{"formula": "surface reaction IrCl(CO)3_ads → Ir(CO)3_ads + Cl_ads on Ir(111) with 21.3 × 10¹⁴ cm⁻² of preadsorbed B", "case": "1.03 nm² of surface per periodic cell", "xc": "harmonic transition-state theory on RPBE//rev-vdW-DF2", "remark": "the surface itself rearranges; the layer rearranges into a higher form than its reference, and a lower one may exist; the search may have missed a lower arrangement of the layer; no saddle, as the path falls straight to the products; may be too fast, as any rise to the separated fragments isn't counted", "log10 of the reactive sticking coefficient at 300 °C": -0.7}
{"formula": "dissociation of adsorbed (CH3)2NNH2 into CH3N(CH2)NH2* and H* on Ru(0001) bearing 1.3 hexafluoroacetylacetonate per nm²", "case": "1.59 nm² cell, hfac: hexafluoroacetylacetonate", "xc": "harmonic transition-state theory on r²SCAN+rVV10//rev-vdW-DF2", "remark": "the same calculation in rev-vdW-DF2 missed its lab check on clean surfaces' barriers; any barrier to entering the layer is left out; may be too fast, as any rise to the separated fragments isn't counted", "log10 of the reactive sticking coefficient at 300 °C, neglecting site blocking by the layer": 0.0}